DFT results

Compound & Symmetry & Method & Colour CIELAB (L*) & Colour CIELAB (a*) & Colour CIELAB (b*) & Colour CIELAB (C*) \\
\hline
Ta3Ru2Rh & P4/mmm & r2SCAN & 78 & -1 & -1 & 1 \\
Nb2Mo3 & P4/mmm & r2SCAN & 80 & 1 & 0.00 & 1 \\
NiPdPtCu & P4mm & r2SCAN & 85 & 0.00 & 4 & 4 \\
Ru$_{3}$PdAl$_{4}$ & Pmmm & r2SCAN & 72 & 0.00 & -2 & 2 \\
Sr$_{2}$Pd$_{6}$GaSn & C2/m & r2SCAN & 77 & -1 & -4 & 5 \\
Y$_{2}$Cu$_{2}$Ge$_{3}$ & Cmcm & r2SCAN & 76 & -2 & -1 & 2 \\
YScIr & P$\bar{6}$2m & r2SCAN & 73 & 6 & -2 & 6 \\
BaGaAs & C2/m & r2SCAN+rVV10 & 67 & 0.00 & -5 & 5 \\
Sc$_{2}$TeS & P6$_{3}$/mmc & r2SCAN & 72 & -1 & 17 & 17 \\
Mg$_{3}$AgAl$_{3}$Ge$_{2}$ & P$\bar{6}$2m & r2SCAN & 81 & 4 & -4 & 6 \\
Ru$_{2}$Ir & C2/m & r2SCAN & 86 & -2 & -3 & 4 \\
LaAg$_{8}$In$_{3}$ & P3m1 & r2SCAN & 89 & 0.00 & 2 & 2 \\
gamma-Ir$_{2}$Zn$_{11}$ & - & r2SCAN & 78 & 5 & -1 & 5 \\
Ca$_{2}$Pd$_{4}$Ga$_{3}$Ge & P$\bar{4}$m2 & r2SCAN & 88 & -1 & 11 & 11 \\
LaPd5Ag2 & I4/mmm & r2SCAN & 79 & 1 & 4 & 4 \\
MgPd$_{8}$Sn$_{2}$ & Immm & r2SCAN & 82 & -1 & 3 & 3 \\